Computed values

Ca2MgTe3 [P-3m1] by SCAN+rVV10 -> computed band gap 2.00 eV
ordered Sn0.375Si0.125Ge0.5 [Amm2, No. 38] by optB88-vdW -> density of states within about 0.2 eV of the Fermi level 0.097 states/eV per atom
Ag2ZnSnS3Se [Cm, No. 8] by r²SCAN -> density 5.039 g/cm³, mean distance to the nearest neighbour 2.422 Å, lattice constant a 7.914 Å, lattice constant b 7.780 Å, lattice constant c 7.313 Å, β of the conventional cell 122.7 °
ordered Ge0.5Si2.5C [Pmm2, No. 25], +3.6% axial strain in the [100] direction by HISS -> energy relative to the unstrained cell 14.70 meV/atom, uniaxial stress, positive in tension 8.762 GPa
ordered Ta0.5Nb0.5C [Pmmn, No. 59] by MACE-MPA-0 (machine-learned potential) -> lowest optical phonon at the zone centre (negative if imaginary) 99.61 cm⁻¹
Ba2LaNbO6 [I4/m, No. 87], +1.6% [100] uniaxial strain, lateral dimensions fixed by HSE -> computed band gap 4.57 eV
TiZr2S3Se3 [P3m1, No. 156], keeping the HfZr2S3Se3 lattice by HSE06+D3(BJ) -> computed smallest direct gap 0.924 eV
Ga4C3 [R-3m, No. 166] by HSE -> computed band gap 1.10 eV
CuHg2GaS4 [I-4] by GGA-PBEsol -> formation energy -0.39 eV/atom
MgZn4S5 [R3m] by GGA-PBEsol -> lowest optical phonon at the zone centre (negative if imaginary) 44.22 cm⁻¹, mean electronic relative permittivity 5.641, mean lattice thermal conductivity at 300 K 18.78 W/(m K), lattice thermal conductivity across the c axis at 300 K 21.45 W/(m K), mean lattice thermal conductivity at 300 K with a single isotope of each element 19.91 W/(m K), long-wavelength refractive index (mean over directions) 2.375
ScAgSe2 [P3m1, No. 156] by HSE -> computed smallest direct gap 2.478 eV
CrCo2 [P63/mmc] by SevenNet-l3i5 (machine-learned potential) -> bulk modulus 204 GPa
Rb2CaZnF6 [Fm-3m, No. 225] by PET-MAD-S 1.6 (machine-learned potential) -> bulk modulus 66 GPa
CdSiN2 [R-3m, No. 166] by AM05 -> density of states within about 0.2 eV of the Fermi level 0.208 states/eV per atom, mean Fermi velocity 2.475 10⁵ m/s
Li6NI3 [P-3m1] by GGA-PBEsol -> elastic constant C13 14.44 GPa, elastic constant C33 54.66 GPa, elastic constant C44 20.06 GPa, Poisson's ratio (Hill average) 0.248, longitudinal speed of sound in a polycrystal 3.754 km/s, transverse speed of sound in a polycrystal 2.173 km/s
MgHgZnCdTe4 [Cm, No. 8], biaxially strained by -1% in the (010) plane by PBEsol+D3 -> energy relative to the unstrained cell 1.113 meV/atom, mean in-plane stress, positive in tension -0.545 GPa